DFT results

Crystal; Space group; Case; Method; Remark; Result
delta-tungsten carbide; -; W-site Cd (Cd_W), 1 in 18; DFT-PBEsol; -; substitution energy 6.06 eV
BeZnMg₆S₈; Amm2; -; DFT-r2SCAN; doubtful; hole mass (harmonic mean over directions) 0.672 m_e
ordered Ga₀.₁₂₅Al₀.₈₇₅P; P-42m; neutral Al vacancy (V_Al) (site 3 of 4), 64-atom cell; HISS; -; "calculated gap between filled and empty levels 1.367 eV; net spin moment of the cell 3 μB; largest spin moment on one atom 0.392 μB"
Rb2NaNbOF5; I4mm; neutral Rb vacancy, 30-atom cell; DFT-HSE06; doubtful: the average over energy may be far from the value at the Fermi level itself, and can even change the other way; density of states within about 0.4 eV of the Fermi level 0.286 states/eV per atom
WPd3; Pmmn; -; rev-vdW-DF2; -; calculated band gap 0.00 eV
Fe₁₀Ga₅Sn; Immm; -; SevenNet-l3i5 (machine-learned potential); -; energy of formation -0.12 eV/atom
SrNiAl₂; R-3m; -; DFT-PBEsol; -; volume 21.4 Å³/atom
Zr₂FePtSbAs; Cc; -; DFT-r2SCAN; doubtful; hole mass (harmonic mean over directions) 1.134 m_e
Co₃Zn(11-20) surface; P-6m2; 6.3 Å film; PET-OMat-S (machine-learned potential); -; surface energy 1.99 J/m2
tau-MnAl; P4/mmm; Mg substituting for Mn, 1 in 16; r2SCAN+rVV10; -; "density of states within about 0.4 eV of the Fermi level 0.521 states/eV per atom; spin polarisation near the Fermi level -34.60 %; net spin moment of the cell 40.88 μB; largest spin moment on one atom 3.066 μB"
ordered Ca₄Sb₂.₅P₀.₅; I-4; neutral Sb vacancy (V_Sb) (site 2 of 2), 28-atom cell; DFT-PBEsol; -; density of states within about 0.4 eV of the Fermi level 0.350 states/eV per atom
Sr₂Cu(1 0 0) surface; I4/mcm; 11.4 Å film; r2SCAN+D4+SOC; doubtful: it includes the strain energy of another functional's geometry; surface energy 0.37 J/m2